CaS4Tb2 (space group I-42d), H_i; the study of a defect (r²SCAN, against HSE06's band edges); defect formation energy of interstitial hydrogen in the +1 charge state for E_F at the top of the valence band: 0.22 eV; defect formation energy E_f (E_F at midgap, most favorable chemical potentials): 1.75 eV